DFT results

Calculations on the Fe(i) defect in hexagonal GaN (charge +1, spin 3/2, about C3v symmetry, nucleus: Ga with 4 N at 1.92 to 2.01 Å and 1 Fe at 2.53 Å, 2.53 Å from the atom with the most spin, mean of 3 alike) with HSE (remark: the sign means little, as η is near 1) yield a ⁶⁹Ga nuclear quadrupole coupling eQV_zz/h of -18.4 MHz and an asymmetry of the EFG tensor of 0.99. Calculations on the Cr(Ga) defect in β-Ga2O3 (charge 0, spin 3/2, on the Ga site with 6 O at a mean 2.00 Å, about Cs symmetry, nucleus: Ga with 4 O at 1.83 to 1.87 Å, 3.34 Å from the atom with the most spin, mean of 2 alike) with HSE yield a ⁶⁹Ga nuclear quadrupole coupling eQV_zz/h of 15.4 MHz, an asymmetry of the EFG tensor of 0.58, a net unpaired spin inside the atomic Voronoi polyhedron of 0.002 electrons, a PAW-sphere s spin population of the atom of 0.001 electrons and a l = 1 component of the spin population in the atom's PAW sphere of 0.001 electrons.